DFT results

1. Y2CoPt (space group Amm2): DFT-r2SCAN closest Co–Pt contact distance 2.60 Å, closest Y–Pt contact distance 2.92 Å, closest Y–Co contact distance 2.94 Å